DFT results

* HfO₈Ti₂Zr [Cm, No. 8], uniaxial strain ∥ [010]: -2%: r²SCAN distance from titanium to the furthest atom in its first coordination sphere 2.045 Å, mean strain normal to the load axis 0.519 %
* Ba3Ti2O7 [Fmm2]: GGA-PBEsol distance from titanium to the furthest atom in its first coordination sphere 2.080 Å
* brookite titanium dioxide: GGA-PBE distance from titanium to the furthest atom in its first coordination sphere 2.095 Å
* titanium monosilicide [Cmmm, No. 65]: GGA-PBEsol distance from titanium to the furthest atom in its first coordination sphere 2.791 Å
* zirconium titanate [Pmn2₁, No. 31], (001) biaxial strain, ε = -1%: GGA-PBE distance from titanium to the furthest atom in its first coordination sphere 2.037 Å, (001) out-of-plane strain 1.215 %
* HfN₆Ti₂Zr₃ [Cm, No. 8], (001) biaxial strain, ε = -1%: GGA-PBEsol distance from titanium to the furthest atom in its first coordination sphere 2.246 Å, (001) out-of-plane strain 0.668 %
* Ru₃Ti₂W [Cmmm, No. 65], uniaxial strain ∥ [100]: -1.5%: GGA-PBE distance from titanium to the furthest atom in its first coordination sphere 2.680 Å, mean strain normal to the load axis 0.552 %
* hafnium titanate [C2/m, No. 12], uniaxial strain ∥ [010]: +1.5%: GGA-PBEsol distance from titanium to the furthest atom in its first coordination sphere 2.169 Å, mean strain normal to the load axis -0.443 %
* Si₂TiW [Pmm2, No. 25], (001) biaxial strain, ε = +1%: r²SCAN distance from titanium to the furthest atom in its first coordination sphere 3.097 Å, (001) out-of-plane strain -1.063 %
* CN₄Ti₄V [Immm, No. 71], (001) biaxial strain, ε = -0.5%: r²SCAN distance from titanium to the furthest atom in its first coordination sphere 2.147 Å, (001) out-of-plane strain 0.301 %
* HfO₈SiTi₂ [Pmmm, No. 47]: r²SCAN distance from titanium to the furthest atom in its first coordination sphere 2.080 Å
* TiSiO4 [C2], +0.5% biaxial strain in the (100) plane: GGA-PBE distance from titanium to the furthest atom in its first coordination sphere 1.821 Å
* N₅Ti₃Zr₂ [C2/m, No. 12], (001) biaxial strain, ε = -0.75%: GGA-PBE distance from titanium to the furthest atom in its first coordination sphere 2.214 Å, (001) out-of-plane strain 0.462 %
* Mo₅N₈Ti₃ [Pmm2, No. 25], uniaxial strain ∥ [001]: +1.5%: r²SCAN distance from titanium to the furthest atom in its first coordination sphere 2.213 Å, mean strain normal to the load axis -0.325 %
* HfO₈Ti₃ [C222, No. 21]: DFT-LDA distance from titanium to the furthest atom in its first coordination sphere 2.033 Å
* HfN₄Nb₂Ti [P2/m, No. 10], uniaxial strain ∥ [001]: +1%: GGA-PBEsol distance from titanium to the furthest atom in its first coordination sphere 2.145 Å, mean strain normal to the load axis -0.295 %
* Sr2HfTiO6 [Amm2], +1% biaxial strain in the (001) plane: GGA-PBEsol distance from titanium to the furthest atom in its first coordination sphere 1.935 Å, (001) out-of-plane strain -0.758 %
* TiTaAl6 [Cmmm], -3% biaxial strain in the (001) plane: GGA-PBEsol distance from titanium to the furthest atom in its first coordination sphere 2.801 Å, (001) out-of-plane strain 0.826 %
* Ir₃O₈Ti [Cmmm, No. 65], uniaxial strain ∥ [001]: +2%: GGA-PBEsol distance from titanium to the furthest atom in its first coordination sphere 1.972 Å, mean strain normal to the load axis -0.763 %